Task: estimate the ωB97M-V//ωB97X-D3(BJ) result for gaseous AsH2(NiPr2) (name: (diisopropylamino)arsine) (remark: not checked against measurements; the ion is at best metastable).
Answer: adiabatic ionization energy 7.34 eV and adiabatic electron affinity -0.63 eV